compound	case	functional	remark	ΔH$_{r}$ at 298 K [eV]
the reaction Cu(dmap)2(g) + 2 Al(C2H5)3(g) → CuAl2(s) + Hdmap(g) + CH3N(CH3)CH2C(CH3)O(g) + 6 C2H4(g) + 3 H2(g)	Hdmap: 1-dimethylamino-2-propanol, dmap: 1-dimethylamino-2-propoxide	ωB97M-V with measured sublimation enthalpies and rev-vdW-DF2's formation energy of the solid	this method missed its lab check	4.13
overall reaction RhH(PF$_{3}$)$_{4}$(g) + (1/3)CH$_{3}$CH$_{2}$I(g) → Rh(s) + 4PF$_{3}$(g) + (1/6)I2(g) + (2/3)CH$_{4}$(g)	-	CCSD(T) with measured sublimation enthalpies	-	1.53
reaction Ru(tmm)(CO)3(g) + 6 AlH3(N(CH3)3)(g) → RuAl6(s) + CH3C(CH2)CH3(g) + 6 N(CH3)3(g) + 3 CO(g) + 8 H2(g)	tmm: trimethylenemethane	ωB97M(2) with measured sublimation enthalpies and rev-vdW-DF2's formation energy of the solid	the same calculation in ωB97M-V missed its lab check	-0.37
reaction IrH(PF3)4(g) + 9/2 H2O2(g) → Ir(s) + 4 POF3(g) + 5 H2O(g)	-	CCSD(T) with measured sublimation enthalpies	-	-16.15
reaction 1/2 [RuF5]2(g) + 5/2 HCHO(g) → Ru(s) + 5/2 CO(g) + 5 HF(g)	-	ωB97M-V with measured sublimation enthalpies	this method missed its lab check	-4.77
reaction Ni(PF3)4(g) + SiH3CH3(g) → NiSi(s) + 4 PF3(g) + H2(g) + CH4(g)	-	ωB97M-V with measured sublimation enthalpies and rev-vdW-DF2's formation energy of the solid	this method missed its lab check	-0.34
the reaction 3/2 [RhCl(CO)2]2(g) + 11/6 Si3H8(g) → Rh3Si4(s) + 3/2 SiCl2(g) + 6 CO(g) + 22/3 H2(g)	-	ωB97M(2) with measured sublimation enthalpies and rev-vdW-DF2's formation energy of the solid	the same calculation in ωB97M-V missed its lab check	-3.01
reaction ScCp3(g) + 63/5 Al(CH3)2Cl(g) → Al3Sc(s) + 33/10 AlCp(g) + 63/10 Al(CH3)Cl2(g) + 3/2 H2(g) + 87/5 CH3(g)	-	ωB97M(2) with measured sublimation enthalpies and rev-vdW-DF2's formation energy of the solid	the same calculation in ωB97M-V missed its lab check	36.11
the reaction Co(CH2CHCH2)(CO)3(g) + SiH3Cl(g) → CoSi(s) + 1/2 C2H4(g) + C2H2(g) + 3 CO(g) + 3/2 H2(g) + HCl(g)	-	ωB97M(2) with measured sublimation enthalpies and rev-vdW-DF2's formation energy of the solid	the same calculation in ωB97M-V missed its lab check	5.21
reaction Nb(CH3)3Cl2(g) + Si3H8(g) → NbSi2(s) + SiCl2(g) + 5/2 H2(g) + 3 CH4(g)	-	ωB97M-V with measured sublimation enthalpies and rev-vdW-DF2's formation energy of the solid	this method missed its lab check	-4.39
reaction Pt(CH3)3Cp(g) + 5/2 SiH2Cl2(g) → PtSi(s) + CpH(g) + 3/2 SiCl2(g) + 3/2 C2H4(g) + 5/2 H2(g) + 2 HCl(g)	-	ωB97M(2) with measured sublimation enthalpies and rev-vdW-DF2's formation energy of the solid	the same calculation in ωB97M-V missed its lab check	2.44
reaction W(C$_{6}$H$_{6}$)$_{2}$(g) + 2 SiH$_{4}$(g) → WSi$_{2}$(s) + 6 C$_{2}$H$_{2}$(g) + 4 H$_{2}$(g), per W(C$_{6}$H$_{6}$)$_{2}$ consumed	-	ωB97M-V with measured sublimation enthalpies and rev-vdW-DF2's formation energy of the solid	this method missed its lab check	8.89
reaction Mo(PhMe)2(g) + 6 CH3CH(CH3)OH(g) → Mo(s) + 6 CH3C(CH3)O(g) + 14/3 CH3CHCH2(g)	-	ωB97M(2) with measured sublimation enthalpies	the same calculation in ωB97M-V missed its lab check	2.36
reaction Ta(CH3)3Cl2(g) + 2 Si3H8(g) → TaSi2(s) + SiCl2(g) + 3 SiH3CH3(g) + 7/2 H2(g)	-	ωB97M-V with measured sublimation enthalpies and rev-vdW-DF2's formation energy of the solid	this method missed its lab check	-3.08
reaction 31 Ni(tmeda)Cl2(g) + 6 Si2Cl6(g) + 49 H2(g) → Ni31Si12(s) + 31 tmeda(g) + 98 HCl(g)	tmeda: tetramethylethylenediamine	CCSD(T) with measured sublimation enthalpies and rev-vdW-DF2's formation energy of the solid	-	49.36
the reaction IrH(PF3)4(g) + 1/2 Si2Cl6(g) + H2(g) → IrSi(s) + 4 PF3(g) + 3 HCl(g)	-	CCSD(T) with measured sublimation enthalpies and rev-vdW-DF2's formation energy of the solid	-	3.27